Calculated properties

Task: estimate the PBE result for Ca2CuSi3 (Pmma).
Answer: calculated band gap 0.00 eV

Task: estimate the r2SCAN result for Ce2AsO2 (P63/mmc, no. 194).
Answer: density 6.72 g/cm³, energy above competing phases 32 meV/atom, cohesive energy 6.24 eV/atom and states at Fermi level 1.07 per eV per atom

Task: estimate the r2SCAN result for YMnPd (C2/m, no. 12).
Answer: formation energy -0.52 eV per atom

Q: What does r2SCAN give for Ca2Pd3Zn14 (R-3m, no. 166)?
A: The volume is 16.0 Å³ per atom.